Computed values

| Crystal | Method | Remark | Log10 of the forward rate constant in s⁻¹ (200 °C) | Log10 of the forward rate constant in s⁻¹ (300 °C) | Log10 of the forward rate constant in s⁻¹ (400 °C) | Log10 of the backward rate constant in s⁻¹ (300 °C, per site at unit coverages) |
|---|---|---|---|---|---|---|
| the reaction CCHCHC* → CHCHC* + C* on Mo(321) | harmonic transition-state theory on rev-vdW-DF2 | this method missed its lab check on barriers | 4.5 | 6.0 | 7.0 | 5.5 |